Computed values

Formula & Symmetry & Case & Theory & Result \\
\hline
Ba$_{3}$Sr$_{3}$S$_{2}$Te$_{2}$Se$_{2}$ & P2/m, monoclinic & - & PBEsol+D3(BJ) & CBM effective mass 0.36 m_0 \\
Ge3Te4 & R-3m & - & HSE06 hybrid DFT & theoretical band-gap energy 0.00 eV \\
La$_{6}$SbTe$_{3}$S$_{2}$ & C2/m, monoclinic & P$_{\mathrm{S}}$, 1 in 6 & r2SCAN meta-GGA & substitution energy 0.81 eV \\
ZrIn$_{2}$Al & I4/mmm, tetragonal & Ga$_{\mathrm{Al}}$, 1 in 9 & r2SCAN+SOC & density of states within about 0.4 eV of the Fermi energy 0.320 states/eV per atom \\
Li$_{8}$PtO$_{6}$ & R$\bar{3}$, rhombohedral & N$_{\mathrm{O}}$, 16.7% N & HSE06 hybrid DFT & theoretical width of the largest electronic gap close to E$_{F}$ 2.037 eV; theoretical gap between the highest occupied and lowest unoccupied levels 2.037 eV; net μ$_{spin}$ per cell 1 μ_B; maximum local spin moment 0.642 μ_B \\
Al5InP2As3Sb & Pmm2 & - & r2SCAN meta-GGA & longitudinal wave velocity of the polycrystalline aggregate 5.808 km s⁻¹; aggregate shear-wave velocity V$_{S}$ 3.307 km s⁻¹; θ$_{D}$^el 380.1 K \\
BaMoO$_{4}$ & C2/c, monoclinic & As$_{\mathrm{Mo}}$, 1 in 4 & DFT-LDA & net μ$_{spin}$ per cell 1 μ_B; maximum local spin moment 0.174 μ_B \\
MnCr$_{2}$GeS$_{6}$ & R3, rhombohedral & neutral Cu$_{\mathrm{i}}$, 30-atom cell, from the pure elements & DFT (PBEsol) & formation energy 0.66 eV \\
Y$_{4}$ScS$_{4}$ & I4/m, tetragonal & (101)-oriented surface, 9.1 Å film & TASK & E$_{vac}$ − E$_{F}$ 2.20 eV \\
Ba5SnS6 & C2/m & - & HSE06 hybrid DFT & unit-cell parameter a 7.743 Å; b 13.41 Å; lattice constant c 7.736 Å \\
L12 Mg$_{3}$In & - & - & PET-OMAD-S (machine-learned potential) & longitudinal wave velocity of the polycrystalline aggregate 4.179 km s⁻¹; aggregate shear-wave velocity V$_{S}$ 2.243 km s⁻¹; θ$_{D}$^el 266.1 K \\
Ti$_{5}$Re$_{2}$Mo & Pmm2, orthorhombic & - & PET-OMAD-S (machine-learned potential) & average volume per atom 15.5 Å^3/atom \\